{"formula": "Al4CO4", "sg": "Cmc2_1", "case": "applied [010]–[100] shear of +2.25%", "xc": "LAK", "median energy of the optical transitions [eV]": 10.08}
{"formula": "Se3Zr", "sg": "P2_1/m", "case": "+3% (001) biaxial strain, out-of-plane dimension fixed", "xc": "r²SCAN+D3(BJ)", "median energy of the optical transitions [eV]": 4.411, "energy relative to the unstrained cell [meV/atom]": 16.34, "mean in-plane stress, positive in tension [GPa]": 3.482}
{"formula": "Zn2Pb2SSe2Te", "sg": "Amm2", "xc": "r²SCAN", "median energy of the optical transitions [eV]": 3.939}
{"formula": "HSeY", "sg": "P-6m2", "xc": "r²SCAN", "median energy of the optical transitions [eV]": 5.507}
{"formula": "Ag2Cl3Li", "sg": "Cmmm", "xc": "DD-RSH-CAM", "median energy of the optical transitions [eV]": 11.58}
{"formula": "CdNa2Se4Si", "sg": "I-42m", "xc": "LAK", "median energy of the optical transitions [eV]": 6.228}
{"formula": "Al2MgO6Sn", "sg": "P-3m1", "case": "at 4.5 GPa", "xc": "r²SCAN+D3(BJ)", "median energy of the optical transitions [eV]": 10.86}
{"formula": "AlCs2H6Li", "sg": "Fm-3m", "xc": "HSE06+BSE", "median energy of the optical transitions [eV]": 5.415}